Within r2SCAN on r2SCAN+rVV10 geometries, the reaction La-O + NH3 → La-NH2 + H-O of one molecule with one La-O bond in La2Hf2O7 in the amorphous state (one La–O bond (2.43 Å, chosen for a low saddle-point energy), La under attack 5-fold coordinated by O, leaving O shared by 1 Hf and 2 La at 118° and 129° to the bond) (remark: the same calculation in r2SCAN+rVV10 missed its lab check on reaction energies; a learned potential made the glass; other bonds change too; the search is unsure in glasses with a metal; the attacked bond doesn't fully break) is found to have a reaction energy (from the free gas and the empty glass, negative if favourable) of 0.34 eV.
Al(N(CH3)2)F2* → Al(N(CH3)2)F* + F* on the Al-terminated NiAl(100) surface was studied in r2SCAN+rVV10//rev-vdW-DF2 (remark: this method puts whole depositions too far uphill), where its reaction energy (each species adsorbed separately) equals 0.10 eV.
Within rev-vdW-DF2, the reaction Zn(C2H5)2* → Zn(C2H5)* + C2H5* on Pt(111) (remark: this method puts whole depositions too far uphill) is found to have a reaction energy (each species adsorbed separately) of -1.33 eV.
the reaction TiCp2* → Ti(cyclo[CCHCHCHCH])(Cp)* + H* on Si-terminated TiSi(210) (axes b < c < a) was studied in r2SCAN+rVV10//rev-vdW-DF2 (remark: this method puts whole depositions too far uphill; the surface itself rearranges; an adsorbate's ring lies on the surface, and has nearly left its metal), where its reaction energy (each species adsorbed separately) equals -0.32 eV.
the reaction Mo(Cp)* → Mo(cyclo[CCHCHCHCH])* + H* on Mo/Si-terminated tetragonal MoSi2(110) was studied in rev-vdW-DF2 (remark: this method puts whole depositions too far uphill), where its reaction energy (each species adsorbed separately) equals 0.33 eV.
Within rev-vdW-DF2//r2SCAN+rVV10, the etch step *Al + *OH + HCl(g) → *Al-Cl + H2O(g) (HCl turning OH into H2O) on hydroxyl-covered α-phase Al2O3(0001), terminal OH 5.1 nm⁻², bridging OH 5.1 nm⁻² (in-plane cell area of 1.37 nm²) (remark: not checked against measurements) is found to have a reaction energy (from the separated reactants to the separated products) of -0.31 eV, a reaction energy (from the separated reactants to the adsorbed products, before desorption) of -1.09 eV and a desorption energy of the gaseous product of 0.78 eV.
Within r2SCAN+rVV10, the etch step (*Ge)2SiCl2 → the surface without it + SiCl2(g) (SiCl2 leaving; once the site has reacted with 1 HCl) on Si0.5Ge0.5(100)-2×1 with one Cl saturating the dangling bond of each dimer atom (at the Si that starts bonded to Cl at 2.05, Cl at 2.07, Ge at 2.40 and Ge at 2.41 Å, whose 2.41 Å bond breaks, whose 2.40 Å bond breaks, 1.22 nm² cell) (remark: this method missed its lab check on desorption; includes the strain of a crowded layer; one random arrangement of the alloy) is found to have a reaction energy (to the separated products) of 2.52 eV and a desorption energy of the gaseous product of 0.76 eV.
Within optB88-vdW//rev-vdW-DF2, the elementary step H2(ads) + Cl(ads) → HCl(ads) + H(ads) on Co/Si-terminated CoSi(100) at a precoverage of 8.5 Cl nm⁻² (A = 1.17 nm²) (remark: not checked against measurements; the surface itself rearranges; the layer rearranges into a higher form than its reference, and a lower one may exist) is found to have a reaction energy (each species adsorbed separately) of -0.36 eV.
chlorine loss from adsorbed SiCl2CH2CHCH2 (SiCl2CH2CHCH2* → SiClCH2CHCH2* + Cl*) on the Ni/Si-terminated NiSi(010) slab with bulk axes b < a < c was studied in RPBE//rev-vdW-DF2 (remark: not checked against measurements), where its reaction energy (each species adsorbed separately) equals -0.23 eV.
Within r2SCAN on r2SCAN+rVV10 geometries, the reaction Ti-O + CH3OH → Ti-OCH3 + H-O of one molecule with one Ti-O bond in TiO2 in the amorphous state (local geometry of one site selected for a low transition state: Ti–O 1.84 Å, Ti–O–Ti 101°, 6 O nearest neighbours at the attacked Ti, 2 Ti at the leaving O) (remark: the same calculation in r2SCAN+rVV10 missed its lab check on reaction energies; a learned potential made the glass; other bonds change too; the search is unsure in glasses with a metal; includes a lasting rearrangement of the glass) is found to have a reaction energy (from the free gas and the empty glass, negative if favourable) of 0.53 eV.
Within r2SCAN+rVV10//rev-vdW-DF2, the reaction AlH3Cl* + NiCl* → AlH2Cl* + NiHCl* on Al-terminated Ni2Al3(10-11) (remark: this method puts whole depositions too far uphill) is found to have a reaction energy (each species adsorbed separately) of 0.07 eV.
Within RPBE//rev-vdW-DF2, the reaction SiH2CH3* → SiHCH3* + H* on Si-terminated ZrSi2(021) (axes c < a < b) (remark: not checked against measurements) is found to have a reaction energy (each species adsorbed separately) of -0.26 eV.
CH3OH(ads) → CH2OH(ads) + H(ads) on acetylacetonate-covered Rh(111) (1.3 ligands/nm²) (1.57 nm² cell, acac: acetylacetonate) was studied in r2SCAN+rVV10//rev-vdW-DF2 (remark: not checked against measurements; the slab's lower magnetic state isn't used), where its reaction energy (each species adsorbed separately) equals -0.05 eV.
The reaction C=C + HBr → C(Br)-CH of one molecule with one C=C bond in amorphous carbon hydrogenated to 36 at.% H (model composition C96H54) (at one 1.34 Å bond picked for a low transition state, with the attacked C bonded to 3 C, and the double bond's other C to 1 H and 2 C at angles of 119° and 126° to the bond) was studied in rev-vdW-DF2 on r2SCAN+rVV10 geometries (remark: the same calculation in r2SCAN+rVV10 missed its lab check on reaction energies; the glass is a bond-switching model), where its reaction energy (from the free gas and the empty glass, negative if favourable) equals -0.57 eV.
The reaction Si-Si + H2S → Si-SH + H-Si of one molecule with one Si-Si bond in a-Si:H with C_H = 10 at.% (simulation cell: H12Si108) (at one 2.45 Å bond picked for a low product, with the attacked Si bonded to 1 H and 3 Si, and the leaving Si to 4 Si at angles of 109°, 119° and 122° to the bond) was studied in r2SCAN+rVV10 (remark: this method missed its lab check on reaction energies; a learned potential made the glass; some cells of the glass have a lower form; includes a settling of the glass itself), where its reaction energy (from the free gas and the empty glass, negative if favourable) equals -1.95 eV.
Within HSE06-D3(BJ)//r2SCAN+rVV10, the ligand transfer F* + AlCl(CH3)2 → Cl* + AlF(CH3)2, which hands Cl to a top La atom (originally bonded to 9 F; already with 1 Cl in place of as many F) on (0001) LaF3 (cell area 1.33 nm²) (remark: not checked against measurements; other bonds change too; the ligand ends on another atom) is found to have a reaction energy (from the most strongly bound state found to the separated products) of 1.97 eV.
Within r2SCAN+rVV10//rev-vdW-DF2, the transformation of surface-bound Hf(NH3)Cl2 into surface-bound Hf(HCl)(NH2)Cl on the hafnium/nitrogen-terminated (100) face of HfN (remark: this method puts whole depositions too far uphill) is found to have a reaction energy (each species adsorbed separately) of 1.65 eV.
The reaction Si2H6(g) → SiH3* + SiH3* (dissociative adsorption; SiH3 goes to the Ga atom and SiH3 to the N atom) at two bonded surface atoms (bare Ga and bare N) on clean GaN(10-10) surface (surface supercell of 1.32 nm²) was studied in HSE06-D3(BJ)//r2SCAN+rVV10 (remark: not checked against measurements), where its reaction energy (from the separated reactants to the product) equals -3.08 eV.
The reaction MoO2Cl2 → MoO2Cl* + Cl* (dissociative adsorption) on bare bixbyite In2O3(111) (1.78 nm² cell) was studied in HSE06-D3(BJ)//r2SCAN+rVV10 (remark: not checked against measurements; the product has a lower form), where its reaction energy (from the separated reactants to the product) equals -2.92 eV.
The ligand transfer F* + SnCl4 → Cl* + SnFCl3, which hands Cl to a top Mg atom (originally bonded to 5 F) on (110) MgF2 (cell area 1.58 nm²) was studied in RPBE//r2SCAN+rVV10 (remark: not checked against measurements; the product has a lower form), where its reaction energy (from the separated reactants to the separated products) equals 1.58 eV and its desorption energy of the gaseous product equals 0.55 eV.
the reaction N2H4* → NH2NH* + H* on Ru(0001) precovered with 1.3 dmpd per nm² (1.59 nm² cell, dmpd: 2,4-dimethylpentadienyl) was studied in rev-vdW-DF2 (remark: not checked against measurements), where its reaction energy (each species adsorbed separately) equals -0.71 eV.
Within RPBE//r2SCAN+rVV10, the reaction O-GaEt2* + O3 → O-GaEt(CH2CH2-OOOH)* (oxidant's insertion; following O-H* + GaEt3 → O-GaEt2* + C2H6; the grafted Ga is bonded to one O and one OH of the surface) on hydroxylated β-Ga2O3(010) surface (5.8 terminal OH nm⁻², 5.8 bridging OH nm⁻²) (surface supercell of 1.37 nm²) (remark: not checked against measurements) is found to have a reaction energy (from the separated reactants to the product) of -1.21 eV and a reaction energy (from the separated reactants to the product, at the best site found) of -1.55 eV.
H–I bond scission of HI* to H* + I* over the Si termination of Mo5Si3(110) was studied in rev-vdW-DF2 (remark: not checked against measurements), where its reaction energy (each species adsorbed separately) equals -1.99 eV.
the reaction iPr-dad* → CH3CH(CH3)NCHCNCH(CH3)CH3* + H* on Co/Si-terminated CoSi2(110) (iPr-dad: 1,4-diisopropyl-1,4-diazabutadiene) was studied in r2SCAN+rVV10//rev-vdW-DF2 (remark: not checked against measurements), where its reaction energy (each species adsorbed separately) equals -0.25 eV.
Within RPBE//rev-vdW-DF2, the surface reaction cyclo[CH(SiCl2)CHCHCHCH]* → cyclo[CH(SiCl)CHCHCHCH]* + Cl* over the Si-terminated (021) facet of C49-phase TiSi2 (axes a < c < b) (remark: not checked against measurements) is found to have a reaction energy (each species adsorbed separately) of -0.53 eV.
SiCl2* → SiCl* + Cl* on Si-terminated HfSi(210) (b < c < a) was studied in rev-vdW-DF2 (remark: not checked against measurements), where its reaction energy (each species adsorbed separately) equals -0.29 eV.
the reaction AlH2(iPr-amd)* → AlH2* + iPr-amd* on Al/Cu-terminated θ-CuAl2(101) (iPr-amd: N,N'-diisopropylacetamidinate) was studied in RPBE//rev-vdW-DF2 (remark: this method puts whole depositions too far uphill), where its reaction energy (each species adsorbed separately) equals 0.25 eV.
Within r2SCAN+rVV10, the reaction La-O + HBr → La-Br + H-O of one molecule with one La-O bond in LaAlO3 in the amorphous state (for cleavage of one typical La–O bond of length 2.67 Å, La center bound to 7 O, departing O bound to 1 Al and 3 La, angles at O of 100°, 102° and 103° to the bond) (remark: this method missed its lab check on reaction energies; a learned potential made the glass; other bonds change too; the search is unsure in glasses with a metal; the molecule falls apart with no barrier; includes a lasting rearrangement of the glass) is found to have a reaction energy (from the free gas and the empty glass, negative if favourable) of 0.25 eV.
Si3H8* → SiH3SiHSiH3* + H* on the Si-terminated Mo3Si(110) surface with 3.7 N(CH3)2/nm² preadsorbed (A = 1.35 nm²) was studied in rev-vdW-DF2 (remark: not checked against measurements; the layer rearranges into a higher form than its reference, and a lower one may exist; an adsorbate has partly split; the search may have missed a lower arrangement of the layer), where its reaction energy (each species adsorbed separately) equals -0.50 eV.
Within r2SCAN+rVV10//rev-vdW-DF2, the dissociation of adsorbed HCOOH into adsorbed CHOH and O on I-precovered Mo(321) (5.4 I atoms per nm²) (A = 1.11 nm²) (remark: not checked against measurements; the layer rearranges into a higher form than its reference, and a lower one may exist) is found to have a reaction energy (each species adsorbed separately) of -1.01 eV.
dissociation of adsorbed CHCHCHCC into adsorbed CHCHCH and C2 on Al/Cu-terminated η2-CuAl(001) (axis setting b < c < a) was studied in optB88-vdW//rev-vdW-DF2 (remark: not checked against measurements; the surface itself rearranges), where its reaction energy (each species adsorbed separately) equals 0.32 eV.
Within HSE06-D3(BJ)//r2SCAN+rVV10, the etch step (*Si)3SiH + Br(g) → (*Si)3Si• + HBr(g) (Br• taking H) on hydrogen-terminated silicon (111) with one Si-H bond per top-layer atom (in-plane cell area of 1.15 nm²) (remark: not checked against measurements; the product is barely a minimum; without the halogen atom's spin-orbit coupling) is found to have a reaction energy (from the separated reactants to the adsorbed products, before desorption) of -0.83 eV.